Simulation summary

gaseous Sn(dmae)2, name: bis(2-dimethylaminoethoxo)tin; ωB97M-V//ωB97X-D3(BJ) (remark: the ion is at best metastable); proportion of Sn 5p character in the extra electron's orbital at the rearranged anion geometry 92 %; proportion of O 2p character in the extra electron's orbital at the rearranged anion geometry 5 %; root-mean-square radius of the orbital occupied by the excess electron in the rearranged anion 2.2 angstrom